Simulation summary

PBE0@PBE gives BeZnO2 (P3m1) (+1.5% biaxial strain in the (0001) plane, other dimensions held) a calculated VBM–CBM gap of 4.68 eV.
PBE gives WMo3S3Te5 (Pm) (+1.6% biaxial strain in the (001) plane) a calculated VBM–CBM gap of 0.48 eV.
HSE06 gives YGaIn2N4 (#6) a calculated VBM–CBM gap of 1.74 eV.
PBE gives BiGaO2Te (I4mm) (on the lattice of BiInO2Te) a calculated VBM–CBM gap of 0.00 eV.